Computed values

According to DFT (r2SCAN), an In atom (bonded to 5 O; 3.39 Å from the defect) at interstitial H (charge -1; as H on metal; nearest metals Ga at 1.8 Å, In at 1.9 Å, Zn at 3.0 Å, In at 3.4 Å and In at 3.4 Å) in a-InGaZnO (In:Ga:Zn = 3:1:1) (remark: not checked against measurements; a learned potential made the glass; usually not the lowest form at this charge; without the cell's charged background, about 0.2 eV higher per unit of positive charge; with the core hole its sign may differ) has an initial-state In 1s binding-energy shift (relative to its element's mean in the defect-free film) of 0.28 eV and an initial-state In 1s binding-energy shift (relative to the same atom without the defect) of 0.02 eV.
According to HSE06 on r²SCAN geometries, an O atom (bonded to 1 In and 2 Ga; 3.69 Å from the defect) at an O vacancy (charge +2; the missing O was bonded to 2 In and 2 Ga; nearest metals Ga at 2.3 Å, In at 2.4 Å, Ga at 2.4 Å, In at 2.4 Å and Ga at 3.3 Å) in amorphous indium-gallium oxide (1:2 In:Ga) (remark: such values missed their lab check; a learned potential made the glass) has a quadrupole coupling C_Q of ¹⁷O of 5.92 MHz.